Computed values

the gas-phase protolysis SiH(N(CH3)2)3 + HBr → SiBr(N(CH3)2)3 + H2 / transition-state theory with Eckart tunneling on r2SCAN-D4//ωB97X-D3(BJ) (remark: the same calculation in ωB97M-V missed its lab check on rates) / log10 k at 100 °C (high-pressure limit, k in cm³ molecule⁻¹ s⁻¹) -25.3 / log10 k at 200 °C (high-pressure limit, k in cm³ molecule⁻¹ s⁻¹) -22.7 / log10 k at 300 °C (high-pressure limit, k in cm³ molecule⁻¹ s⁻¹) -21.0 / log10 k at 400 °C (high-pressure limit, k in cm³ molecule⁻¹ s⁻¹) -19.8
gas-phase oxidative addition WCp2 + GeH4 → WH(GeH3)Cp2 / transition-state theory with Eckart tunneling on PBE0-D3(BJ)//ωB97X-D3(BJ) (remark: the same calculation in ωB97M-V missed its lab check on rates; spin-contaminated; needs a change of spin, so may be far slower; another path, which needs no crossing of spins, may set the rate; may be far slower at low pressure; strong spin-orbit coupling is left out) / log10 of the high-pressure-limit rate constant (cm³ molecule⁻¹ s⁻¹) for the singlet pathway at 100 °C -15.8 / log10 of the high-pressure-limit rate constant (cm³ molecule⁻¹ s⁻¹) for the singlet pathway at 200 °C -15.1 / log10 of the high-pressure-limit rate constant (cm³ molecule⁻¹ s⁻¹) for the singlet pathway at 300 °C -14.6 / log10 of the high-pressure-limit rate constant (cm³ molecule⁻¹ s⁻¹) for the singlet pathway at 400 °C -14.3
the gas-phase ligand exchange RhHCl2 + SiH4 → RhH2Cl + SiH3Cl / transition-state theory with Eckart tunneling on PW6B95-D3(BJ)//ωB97X-D3(BJ) (remark: not checked against measurements; the pair may lose H2 instead; needs a change of spin, so may be far slower; a path in another spin may be far faster) / triplet-channel log₁₀[k_∞(100 °C)/(cm³ molecule⁻¹ s⁻¹)] -22.2 / triplet-channel log₁₀[k_∞(200 °C)/(cm³ molecule⁻¹ s⁻¹)] -20.4 / triplet-channel log₁₀[k_∞(300 °C)/(cm³ molecule⁻¹ s⁻¹)] -19.1 / triplet-channel log₁₀[k_∞(400 °C)/(cm³ molecule⁻¹ s⁻¹)] -18.2
gas-phase protolysis ScCp2Cl + CH3OH → Sc(CH3O)CpCl + CpH / transition-state theory with Eckart tunneling on PW6B95-D3(BJ)//ωB97X-D3(BJ) (remark: the same calculation in ωB97M-V missed its lab check on rates) / log10 k at 100 °C (high-pressure limit, k in cm³ molecule⁻¹ s⁻¹) -19.8 / log10 k at 200 °C (high-pressure limit, k in cm³ molecule⁻¹ s⁻¹) -18.8 / log10 k at 300 °C (high-pressure limit, k in cm³ molecule⁻¹ s⁻¹) -18.1 / log10 k at 400 °C (high-pressure limit, k in cm³ molecule⁻¹ s⁻¹) -17.6
the gas-phase protolysis SiBr3OCH3 + CH3OH → SiBr2(OCH3)2 + HBr / transition-state theory with Eckart tunneling on PBE0-D3(BJ)//ωB97X-D3(BJ) (remark: the same calculation in ωB97M-V missed its lab check on rates) / log10 k at 100 °C (high-pressure limit, k in cm³ molecule⁻¹ s⁻¹) -22.6 / log10 k at 200 °C (high-pressure limit, k in cm³ molecule⁻¹ s⁻¹) -21.0 / log10 k at 300 °C (high-pressure limit, k in cm³ molecule⁻¹ s⁻¹) -20.0 / log10 k at 400 °C (high-pressure limit, k in cm³ molecule⁻¹ s⁻¹) -19.2
the gas-phase protolysis Al(CH3CH(CH3)O)(CH3)(OH) + H2O → Al(CH3CH(CH3)O)(OH)2 + CH4 / transition-state theory with Eckart tunneling on r2SCAN-D4//ωB97X-D3(BJ) (remark: the same calculation in ωB97M-V missed its lab check on rates) / log10 k at 100 °C (high-pressure limit, k in cm³ molecule⁻¹ s⁻¹) -11.4 / log10 k at 200 °C (high-pressure limit, k in cm³ molecule⁻¹ s⁻¹) -11.9 / log10 k at 300 °C (high-pressure limit, k in cm³ molecule⁻¹ s⁻¹) -12.2 / log10 k at 400 °C (high-pressure limit, k in cm³ molecule⁻¹ s⁻¹) -12.3